Calculated properties

Calculations on B on O's site in MgO (space group Fm-3m) with HSE06 hybrid DFT yield a most positive thermodynamically stable charge state of 5 e and a lowest thermodynamically stable charge state of -2 e.

Calculations on the reaction SiCl4(g) → SiCl3* + Cl* (dissociative adsorption) at two bonded surface atoms (bare Ge and bare Ge) on H/Ge(110) surface, H-covered everywhere but the reaction site (A = 1.36 nm² per surface cell) with transition-state theory on HSE06-D3(BJ)//r²SCAN+rVV10 with a ωB97M-V cluster correction (remark: r2SCAN+rVV10 missed its lab check on barriers) yield a log10 of the reaction rate per free site in s⁻¹ from the gas at 1 Torr and 300 °C of -1.0, a log10 of the reaction rate per free site in s⁻¹ from the gas at 1 Torr and 400 °C of -0.6, a log10 of the reaction rate per free site in s⁻¹ from the gas at 1 Torr and 500 °C of -0.3, a log10 of the surface reaction rate constant in s⁻¹, starting from the adsorbed state, at 300 °C of 6.0, a log10 of the surface reaction rate constant in s⁻¹, starting from the adsorbed state, at 400 °C of 6.8 and a log10 of the surface reaction rate constant in s⁻¹, starting from the adsorbed state, at 500 °C of 7.5.

With rev-vdW-DF2//r²SCAN+rVV10, we obtain for CO adsorbed on the hydroxylated monoclinic ZrO2 (-111) surface (4.5 bridging OH/nm²) (non-dissociative adsorption, θ = 0.75 nm⁻²) (remark: not checked against measurements) a ΔE_ads (negative means binding) of -0.44 eV.

With DFT (PBEsol), we obtain for wurtzite AlN with 8.33% Ca and 4.17% V on the cation sublattice (unstressed, disorder represented by a single Al42Ca4V2N48 quasirandom cell) (remark: not checked against measurements) a unit-cell edge length a of 3.173 Å and a unit-cell edge c of 5.025 Å.

With DD-PBE0 + transition-state theory with r²SCAN prefactors, we obtain for H_i defect in amorphous In-Zn oxide, cation ratio In:Zn = 2:1 (168-atom model no. 6) (remark: a learned potential made the glass; the activation energy is too high, to judge by measurements) an activation energy of diffusion for the defect in the +1 charge state, 100–400 °C of 0.98 eV and a log10 of the Arrhenius prefactor of the diffusivity in cm²/s for charge +1 between 100 and 400 °C of -2.0.

Calculations on a pair of neutral Ba and Os atoms in vacuum (collision: head-on, energy: CM frame, electronic state: lowest found) with scalar-relativistic PBE0 (remark: not checked against measurements) yield a r_min at 300 eV of 1.017 Å, a r_min at 1000 eV of 0.766 Å and a r_min at 3000 eV of 0.565 Å.

With PBE0-D3(BJ)//ωB97X-D3(BJ), we obtain for the gas-phase dissociation SiMe2(NEtMe) → SiMe(NEtMe) + CH3 (remark: not checked against measurements) a BDE(0 K) of 2.17 eV.

With r²SCAN+rVV10, we obtain for one Kr atom in amorphous SiOCN with 11 at.% H (Si40O40N18C10H14 model) (in the ring of 11 Si, 2 C, 2 N and 7 O atoms forming one cell's bottleneck, centered 2.29 Å from the closest atom of the undeformed glass, with a closest contact of 2.47 Å between Kr and H) (remark: the glass is a bond-switching model) a site-to-site jump distance across the barrier of 8.0 Å, a largest shift in position of a glass atom from before to after the hop of 0.1 Å, a migration energy Em for that individual jump from its shallower side, computed with coarser settings of 0.84 eV and an energy barrier for that single jump from its lower-energy side at coarser settings of 0.85 eV.

Calculations on Me-amd* + N2H4* → HMe-amd* + NH2NH* on the Ru(0001) surface (HMe-amd: N,N'-dimethylacetamidine, Me-amd: N,N'-dimethylacetamidinate) with r²SCAN+rVV10//rev-vdW-DF2 (remark: not checked against measurements) yield a reaction energy E_rxn, non-interacting separate adsorbates of -0.41 eV.

With rev-vdW-DF2, we obtain for adsorbed CH2NC on the Ni-terminated (100) surface of δ-Ni2Si (axis convention b < a < c) a nearest surface Ni distance from adsorbate C of 1.83 Å, a d_max(C-N) within the adsorbate of 1.41 Å and a d(C–H) in the adsorbate of 1.10 Å.

With scalar-relativistic Hartree-Fock, we obtain for a pair of neutral K and Mo atoms in vacuum (lowest electronic state found, relative to the separated-atom limit) (remark: not checked against measurements) an energy relative to the separated atoms at R = 1.2 Å of 61.36 eV, an energy relative to the separated atoms at R = 1.3 Å of 43.30 eV, an energy relative to the separated atoms at R = 1.4 Å of 30.86 eV, an energy relative to the separated atoms at R = 1.5 Å of 22.02 eV, an energy relative to the separated atoms at R = 1.6 Å of 15.91 eV and an energy relative to the separated atoms at R = 1.8 Å of 8.709 eV.

With HSE06 on r²SCAN+rVV10 geometries, we obtain for a freestanding (001)-oriented Hf0.5Zr0.5O2 thin film 6 cation layers thick, cut from the ferroelectric orthorhombic Pca2_1 phase (2 Cl in place of one O at a substitution density of 1 per 26 Å² on each surface, polar axis [001], Hf and Zr occupying alternate planes, face polarity assigned from the original cut) (remark: not checked against measurements) a total energy of the corresponding bulk phase relative to the bulk m-phase (P21/c) of 67.1 meV per cation.

With LC-ωPBE-D3(BJ)/SMD//B3LYP-D4 with no outer waters, we obtain for the aqueous conversion of [Pb(C4H4O6)(H2O)] (distorted seesaw, singlet, ligand bound by 1 alcohol OH and 2 carboxyl O, protonated at alcohol O and coordinated alcohol O) to [Pb(C4H4O6)(H2O)2] (square pyramidal, singlet, ligand bound by 1 alcohol OH and 2 carboxyl O, protonated at alcohol O and coordinated alcohol O) (balanced by liquid water; ligand, in any protonation state: L-tartrate) (remark: not checked against measurements) a standard ΔG at 25 °C of 15.2 kJ mol⁻¹.

Calculations on the B-O pair (interstitial B and interstitial O) in Cu (space group Fm-3m) (108-site supercell, 4.26 Å apart, sharing no host neighbours, B beside 6 Cu, O beside 6 Cu) with r2SCAN meta-GGA (remark: not checked against measurements; the lone B has another site of nearly the same energy; may not be converged with the k-mesh) yield a binding energy of the complex (positive if association is favoured) of 0.045 eV.

With CCSD(T)//ωB97X-D3(BJ), we obtain for the gas-phase dissociation SnFI3 → SnI3 + F (remark: not checked against measurements) a BDE(0 K) of 4.54 eV.

Calculations on an unsupported 10-cation-layer slab model of the rutile (P42/mnm) TiO2 (001) surface (cell: 2×2, cell area: 84 Å², H2O uptake: 12 per face per cell) with PBEsol on r²SCAN+rVV10 geometries (remark: not checked against measurements; some molecules are loosely bound and turn easily; sensitive to the arrangement of H) yield a vacuum-level difference ΔE_vac between the two sides (absolute value) of 0.03 eV.